Q: What does BEEF-vdW give for neutral B in an interstitial position (B_i) in HfTa5C5 in C2/m, No. 12 (33-atom supercell, elemental reference states) (remark: doubtful: it includes the strain energy of another functional's geometry)?
A: The formation energy is -1.06 eV.

Task: estimate the BEEF-vdW result for Nb substituting for Ge in Ga2GeO5 in Pnnm (1 in 4) (remark: doubtful: the moment doesn't fit the electron count, so bands are partly filled on this k-mesh).
Answer: net spin moment of the cell 0.893 μB and largest spin moment on one atom 0.610 μB

Q: What does HSE06 give for Pt5NiGeSi2 in C2, No. 5?
A: The density of states within about 0.4 eV of the Fermi level is 0.252 states/eV per atom.

Q: What does BEEF-vdW give for neutral P on the Ga site (P_Ga) in GaAlP2 in P21/m, No. 11 (32-atom supercell, elemental reference states) (remark: doubtful: it includes the strain energy of another functional's geometry)?
A: The formation energy is 1.92 eV.